DFT results

Within r²SCAN-D4/SMD//B3LYP-D4, H₃PO₄-mediated Si–O bond scission in the SiO₂ model cluster SiF₃-OSiH₃ in water (with 6 extra explicit water molecules and 1 M etchant, via an associative route) (remark: this method missed its lab check) is found to have a Gibbs energy of the third reaction intermediate (adduct) minus the summed Gibbs energies of the individual reactants at 25 °C of 15.3 kJ/mol, a TS4 Gibbs energy ΔG referenced to the separate reactants at 25 °C (Si–O bond rupture) of 37.8 kJ/mol and a relative free energy of the product complex (PC) at 25 °C, with the sum of the isolated reactants set to zero of 24.6 kJ/mol.